Calculations on H$_{2}$MnAsO$_{5}$ in C2/c, no. 15 with RS-DDH (remark: not the ground state) yield a calculated maximum bandgap in the neighbourhood of the Fermi energy of 4.071 eV, a calculated highest occupied to lowest unoccupied eigenvalue gap of 4.071 eV and a maximum atom-resolved spin moment of 3.484 μ_B.